Calculated properties

1. S/RuAl(110) with 4.0 S atoms nm⁻² adsorbed on the originally clean surface, periodic surface cell, 1.00 nm² in area: r2SCAN+rVV10 (remark: from a provisional projection; r2SCAN+rVV10's magnetism here may be an artefact) initial-state average ICOHP of the back bonds to Ru left unbroken, for surface Al that gains 2 added S neighbors -1.89 eV, mean ICOHP per intact Al–Ru back bond in the modified surface, surface Al carrying 2 added S -1.46 eV
2. S adsorbed on clean Ru(0001), coverage 5.3 nm⁻², periodic surface cell, 0.76 nm² in area: r2SCAN+rVV10 (remark: from a provisional projection) baseline mean ICOHP per surviving Ru–Ru back bond, prior to modification, surface Ru that goes on to bond 1 added S -1.57 eV, mean ICOHP of the intact Ru–Ru back bonds after modification, for surface Ru bonded to 1 added S -1.46 eV